Simulation summary

Within PET-OMat-S (machine-learned potential), trigonal CoIn4Cu5 (P3m1, #156) is found to have a volume of 17.5 Å³/atom. Sn3Pb2Si3 (P3m1) (at 1 GPa) was studied in MS2, where its volume equals 29.9 Å³/atom. cubic Sr2MnTaO6 (Fm-3m, #225) was studied in WC, where its density of states within about 0.2 eV of the Fermi level equals 0.185 states/eV per atom, its spin polarisation near the Fermi level equals 84.91 % and its largest spin moment on one atom equals 3.467 μB. tetragonal Dy2BiO2 (I4/mmm, #139) (at 5 GPa) was studied in PET-OMat-S (machine-learned potential), where its volume equals 19.2 Å³/atom. trigonal LaBiO3 (P-3m1, #164) was studied in DFT-PBEsol, where its energy of formation equals -2.38 eV/atom. tetragonal HfZrPd12In2 (I4/mmm, #139) was studied in DFT-PBEsol, where its theoretical band gap equals 0.00 eV. Within DFT-HSE06, orthorhombic IrCo2RuSi4 (Pmmm, #47) (at 15 GPa) is found to have a density of states within about 0.2 eV of the Fermi level of 0.193 states/eV per atom. CuSn2Bi (P21/m) was studied in DFT-r2SCAN, where its theoretical band gap equals 0.00 eV.